First-principles data

At the r²SCAN+rVV10 level, C8H7N3O3 (Cc) shows an energy above the convex hull of 434 meV per atom, a cohesive energy Ec of 4.89 eV atom⁻¹ and a density ρ of 1.58 g cm⁻³.